Computed values

inverse perovskite InSc<sub>3</sub>N / BEEF-vdW / density of states N(E) averaged over approximately E<sub>F</sub> ± 0.2 eV 0.511 states/eV per atom
tetragonal Al<sub>2</sub>Se<sub>5</sub> (I4/m), ε_[100] = +1%, uniaxial / r²SCAN / wavenumber of the lowest-lying optical phonon at the Brillouin zone centre (negative if imaginary) 87.81 cm^-1 / one-third of the trace of the high-frequency dielectric tensor 8.069 / orientationally averaged refractive index in the long-wavelength limit 2.841
orthorhombic GeTe<sub>2</sub> (Fdd2), (001) plane strained biaxially by -1.5% / r²SCAN / wavenumber of the lowest-lying optical phonon at the Brillouin zone centre (negative if imaginary) 14.77 cm^-1
monoclinic Ga<sub>2</sub>Au<sub>2</sub>SeS<sub>3</sub> (Cm) / SCAN (remark: doubtful: it includes the strain energy of another functional's geometry) / E<sub>form</sub> -0.44 eV atom⁻¹
CdZn3TeSe3 (Pm) / Stillinger-Weber (force field) / polycrystalline shear wave velocity 2.372 km/s / θ<sub>D</sub> from the mean sound velocity 268.3 K
trigonal SnMoScN (P-3m1) / PBEsol / bulk modulus B<sub>0</sub> 150 GPa
Cs2SrF4 (I4/mmm), at 2 GPa / HSE06 / lattice parameter a 4.679 Å / lattice parameter c 14.74 Å / crystal density 4.419 g/cm^3 / nearest-neighbor distance averaged over all atoms 2.482 Å / shortest F–neighbor distance in the first coordination shell 2.339 Å / d<sub>max</sub> from F to its first coordination shell 2.385 Å
tetragonal AgCs<sub>5</sub>O<sub>2</sub>Te (P4/mmm) / PET-OMat-S (machine-learned potential) / second-order elastic constant C<sub>44</sub> 4.33 GPa / Poisson's ratio (Hill) 0.325 / longitudinal sound velocity v<sub>l</sub> (polycrystalline) 2.435 km/s / polycrystalline shear wave velocity 1.240 km/s / θ<sub>D</sub> from the mean sound velocity 120.2 K
monoclinic Y<sub>2</sub>H<sub>2</sub>SeS<sub>3</sub> (Pm), ε_[010] = +0.75%, uniaxial / r2SCAN+D3(BJ) / lattice parameter a 5.501 Å / b-axis lattice constant 4.083 Å / lattice parameter c 7.839 Å / crystal density 3.348 g/cm^3 / nearest-neighbor distance averaged over all atoms 2.049 Å / shortest Se–neighbor distance in the first coordination shell 2.751 Å
tetragonal YSbO<sub>2</sub>F<sub>2</sub> (P-4m2) / r²SCAN / directional harmonic mean hole mass ⟨1/m<sub>h</sub>*⟩⁻¹ 1.154 m_0 / median photon energy hν for optical transitions 6.949 eV
PdCu2 (I4/mmm) / HSE06 / density of states N(E) averaged over approximately E<sub>F</sub> ± 0.2 eV 0.183 states/eV per atom / avg. Fermi velocity v<sub>F</sub> 11.97 10⁵ m/s
tetragonal MoGaO<sub>4</sub>F (P4/nmm) / SevenNet-0 (machine-learned potential) / volume 13.9 Å³ per atom
TiMo2Zr6N3 (C2/m) / N12 / E<sub>form</sub> -0.78 eV atom⁻¹
KCaAt3 (P63/mmc) / r2SCAN+D3(BJ)-ATM / directional harmonic mean hole mass ⟨1/m<sub>h</sub>*⟩⁻¹ 0.831 m_0
orthorhombic AgLiAu<sub>6</sub> (Cmmm), ε_[010] = -1.5%, uniaxial / r²SCAN / lattice parameter a 5.763 Å / b-axis lattice constant 8.138 Å / lattice parameter c 5.790 Å / crystal density 15.86 g/cm^3 / nearest-neighbor distance averaged over all atoms 2.859 Å / shortest Ag–neighbor distance in the first coordination shell 2.882 Å
tetragonal Al<sub>2</sub>AsBi (I-42d) / HSE12s / theoretical direct band gap 1.390 eV